First-principles data

Crystal  Symmetry  Theory  Result
intermetallic K2CdPb  Cmcm  r2SCAN  nearest neighbours (Cd–Pb) 2.86 Å; nearest neighbours (K–Pb) 3.76 Å
La4CSeS2  P2/m  HSE06  calculated band gap 0.00 eV
intermetallic Mg2Ag5  C2/c  r2SCAN  colour CIELAB (L*) 95; colour CIELAB (a*) 0.00; colour CIELAB (b*) 6; colour CIELAB (C*) 6
Ba4GeSiS8  Pmc21  r²SCAN+rVV10  mean Bader basin volume (Ba) 26.8 Å³; mean Bader basin volume (Ge) 12.1 Å³; mean Bader basin volume (Si) 5.3 Å³; mean Bader basin volume (S) 30.6 Å³
intermetallic Ca2Pt2Au  Immm  r2SCAN  elastic constant (C44) 23.5 GPa; elastic constant (C55) 22.3 GPa; elastic constant (C66) 43.1 GPa
intermetallic Zr4Mn2In5  P2/m  r2SCAN  formation energy -0.30 eV per atom
Li2UNbO6  P21/c  r²SCAN+U  energy above hull 42 meV/atom; density 6.25 g/cm³
iron nickel gold nitride FeNi2AuN  P4/mmm  r2SCAN  field gradient Vzz (Fe) -4.01 ×10²¹ V/m²; field gradient's asymmetry (Fe) 0.00; field gradient Vzz (Ni) 3.63 ×10²¹ V/m²; field gradient's asymmetry (Ni) 0.57; quadrupole coupling size (Ni) 14.2 MHz; highest NQR line (Ni) 7.49 MHz